When Pt$_6$Zn$_5$Si (Immm) is calculated with r²SCAN, the reflectance at 450 nm is 45 %, the reflectance at 550 nm is 52 %, the reflectance at 633 nm is 58 % and the reflectance at 650 nm is 59 %.
When La$_4$PtPTe$_2$ (P2/m) is calculated with r2SCAN+rVV10, the elastic stiffness constant C$_{44}$ is 39.7 GPa, the elastic stiffness constant C$_{55}$ is 31.7 GPa, the elastic stiffness constant C$_{66}$ is 24.1 GPa, the elastic stiffness constant C$_{15}$ is -0.6 GPa, the elastic stiffness constant C$_{25}$ is 9.6 GPa and the elastic stiffness constant C$_{35}$ is 5.2 GPa.
We ran r²SCAN on CaAg$_2$Au$_4$ (I4/mmm) and found that its Ag–Ag nearest-neighbor distance is 2.69 Å, its Au–Au nearest-neighbor distance is 2.82 Å and its d$_{NN}$(Ca–Au) is 3.06 Å.